Computed values

## CrVO3 [R3c, #161]
r2SCAN+DMFT at 600 K results
share of the density of states projected onto magnetic ions at the poorer edge of that gap: 80 %

## CdZr2O2 [I4/mmm], (103) surface
DFT-r2SCAN results
work function: 3.8 eV

## CaBi(PO4)Cl2 [C2, #5]
r2SCAN+rVV10 results
net magnetic moment μ: 0.0 μB/atom

## K2Nb3SbO11 [C2/c, #15]
DFT-r2SCAN results
formation energy per atom: -2.6 eV/atom

## CsZr3F13(0001) surface [R-3m, #166]
r2SCAN+rVV10 results
VBM depth below vacuum: 8.7 eV

## Ba3BiSnO4 [I4/mmm]
DFT-r2SCAN results
ρ: 5.64 g/cm³
energy above the convex hull of competing phases: 263 meV per atom
cohesive energy per atom: 4.58 eV/atom

## NbCo2 [P4/mmm, #123], double counting: fixed, bands: r2scan, kelvin: 600
r2SCAN+DMFT at 600 K with a fixed double counting results
magnetic-ion character at the poorer band edge in DMFT, set to 0 if gapless or if a wide band determines the gap: 0.00 %

## SrNb2O5 [R3m, #160]
DFT-r2SCAN results
atomic volume: 13 Å^3/atom

## Tl2MgSnTe4 [P4/nbm, #125]
G₀W₀@r2SCAN (with r2SCAN's spin-orbit coupling added) results
computed direct bandgap Eg,dir (G0W0 with SOC): 1.11 eV
computed Eg,dir − Eg (G0W0+SOC): 0.50 eV

## La3MnN5(111) surface [I4/mcm, #140]
DFT-r2SCAN results
work function: 2.8 eV

## Mn2ZrS4 [P4122, #91]
r2SCAN+rVV10 results
ρ: 3.78 g/cm³
cohesive energy per atom: 4.99 eV/atom

## NiBTe3 [P-3, #147], without spin polarization
r2SCAN+rVV10 results
ρ: 6.72 g/cm³
cohesive energy per atom: 3.84 eV/atom
DOS at the Fermi level: 0.278 per eV per atom

## Cu3Ga2Sb3 [Imm2, #44]
r2SCAN+rVV10 results
ρ: 6.73 g/cm³
energy above the convex hull of competing phases: 262 meV per atom
cohesive energy per atom: 3.20 eV/atom
DOS at the Fermi level: 0.26 per eV per atom

## RuIrO5 [C2/m]
r2SCAN+rVV10 results
formation energy per atom: -0.9 eV/atom

## BaCo2RuO5 [Cm, #8]
r2SCAN+U results
ρ: 6.15 g/cm³
energy above the convex hull of competing phases: 50 meV per atom
DOS at the Fermi level: 0.18 per eV per atom

## NiAlSb [F-43m, #216]
r2SCAN+rVV10 results
atomic volume: 17 Å^3/atom

## Ti2Ni3Bi3 [Cmcm, #63]
r2SCAN+rVV10 results
atomic volume: 21 Å^3/atom

## Cu2HgSn2O4 [Pm, #6]
r2SCAN+rVV10 results
formation energy per atom: -1.2 eV/atom

## TiMoC2 [R-3m, #166]
DFT-r2SCAN results
B0: 310 GPa

## BiRuO4 [P1, #1]
DFT-HSE06 results
site magnetic moment (max.): 1.40 μB
net magnetization: 0.00 T
E(lowest non-FM order) − E(FM): -242 meV per magnetic atom

## C4P2F12 [P-1, #2]
r2SCAN+rVV10 results
formation energy per atom: -1.5 eV/atom

## BiNiO2F [Cm, #8]
HSE06+D3 results
formation energy per atom: -1.6 eV/atom

## Ga3O4 [P21/c, #14]
DFT-r2SCAN results
net magnetic moment μ: 0.0 μB/atom

## PdCu2Sb2 [P21/m, #11]
DFT-PBEsol results
net magnetic moment μ: 0.0 μB/atom

## FePd2Al3 [P-3m1, #164]
DFT-r2SCAN results
magnetisation with non-collinear order allowed: 0.00 T
stabilization energy of the lowest collinear or noncollinear state relative to the ferromagnet: 77 meV per magnetic atom

## Hg2Ru2O7 [Fd-3m, #227]
r2SCAN+rVV10 results
net magnetic moment μ: 0.0 μB/atom

## Ca5La3Ni2Ti4N12 [Amm2, #38]
DFT-r2SCAN results
remark: the magnetic order is undecided
site magnetic moment (max.): 0.55 μB
net magnetization: 0.03 T
magnitude of the spin polarization at the Fermi level: 79 %
E(lowest non-FM order) − E(FM): 0.0 meV per magnetic atom

## Pb4Ni4O13 [F-43m, #216]
DFT-r2SCAN results
site magnetic moment (max.): 0.57 μB
net magnetization: 0.17 T
magnitude of the spin polarization at the Fermi level: 35 %
E(lowest non-FM order) − E(FM): 13.4 meV per magnetic atom

## Ag2PtHfO5 [P21/m]
DFT-r2SCAN results
atomic volume: 14 Å^3/atom

## Zn3HfO5 [P21/c, #14]
DFT-r2SCAN results
net magnetic moment μ: 0.0 μB/atom

## ScW2Re2C4 [P-3m1], (01-11) surface
DFT-r2SCAN results
work function: 4.3 eV

## AlTaSiO6 [I41md, #109]
DFT-HSE06 results
computed Eg (direct): 3.90 eV
ρ: 6.52 g/cm³
energy above the convex hull of competing phases: 141 meV per atom